Ba<sub>3</sub>Nb<sub>2</sub>TiO<sub>9</sub> (P-3m1), under an applied pressure of 20 GPa; vdW-DF-cx; electronic density of states near the Fermi level (within about 0.4 eV) 0.203 states/eV per atom
Hf<sub>2</sub>Ta<sub>2</sub>Se<sub>7</sub>Te (Pm); r2SCAN+D3(BJ); electronic density of states near the Fermi level (within about 0.4 eV) 0.366 states/eV per atom
CrPd<sub>9</sub>Ag<sub>2</sub> (P4/mmm), FM ordering; MVS; electronic density of states near the Fermi level (within about 0.4 eV) 1.121 states/eV per atom; spin polarisation near the Fermi level 26.10 %; highest spin moment of any atom 3.515 Bohr magnetons
GdSn3 (P4/mmm); PBEsol+U; electronic density of states near the Fermi level (within about 0.4 eV) 0.480 states/eV per atom; highest spin moment of any atom 6.946 Bohr magnetons
Ti10TaNb (C2/m), +3.6% biaxial strain in the (001) plane; r2SCAN meta-GGA; electronic density of states near the Fermi level (within about 0.4 eV) 1.566 states/eV per atom; E<sub>strained</sub> − E<sub>unstrained</sub> 7.824 meV per atom; mean in-plane stress σ<sub>∥</sub> (positive = tensile) 2.186 GPa
Co<sub>2</sub>PdSe<sub>4</sub> (P1), P1 atomic arrangement; SOGGA; electronic density of states near the Fermi level (within about 0.4 eV) 0.746 states/eV per atom
Ir<sub>12</sub>FeCo<sub>2</sub> (I4/m); MS0; electronic density of states near the Fermi level (within about 0.4 eV) 0.843 states/eV per atom; spin polarisation near the Fermi level 5.11 %; highest spin moment of any atom 3.059 Bohr magnetons
HfNb5VN7 (I4mm); DFT (PBEsol); electronic density of states near the Fermi level (within about 0.4 eV) 0.456 states/eV per atom; spin polarisation near the Fermi level 3.64 %; highest spin moment of any atom 0.566 Bohr magnetons
CrAu<sub>5</sub> (C2/m), uniaxial [001] strain of -2%; BEEF-vdW; electronic density of states near the Fermi level (within about 0.4 eV) 0.390 states/eV per atom; highest spin moment of any atom 3.681 Bohr magnetons
HfCuSn (Pnma); DFT (PBEsol); electronic density of states near the Fermi level (within about 0.4 eV) 0.390 states/eV per atom
Ba<sub>3</sub>Cu<sub>4</sub>Sb<sub>4</sub> (C2/m), under an applied pressure of 8 GPa; BEEF-vdW; electronic density of states near the Fermi level (within about 0.4 eV) 0.241 states/eV per atom
Sc<sub>2</sub>V<sub>2</sub>O<sub>7</sub> (C2/m), magnetic moments reversed on every other (110) plane; SOGGA; electronic density of states near the Fermi level (within about 0.4 eV) 0.522 states/eV per atom; highest spin moment of any atom 0.000 Bohr magnetons; energy difference E − E<sub>FM</sub> (reference initialized as FM) 209.8 meV per V atom